| Compound | Space group | Method | Result |
|---|---|---|---|
| Ba2In3Ga4Ge | P-4m2 | DFT-r2SCAN | mean Bader charge (Ba) 1.26 e; mean Bader charge (In) -0.21 e; mean Bader charge (Ga) -0.33 e; mean Bader charge (Ge) -0.56 e |
| Cs₄Ca₃Cl₁₀ | No. 139 | r2SCAN+rVV10 | mean Bader charge (Cs) 0.88 e; mean Bader charge (Ca) 1.58 e; mean Bader charge (Cl) -0.83 e |